## Y2CTe (R-3m)
Meep, on r²SCAN results
wire-grid polarisation extinction ratio for 193 nm light: 26.0 dB
wire-grid transmittance T at λ = 193 nm: 29 %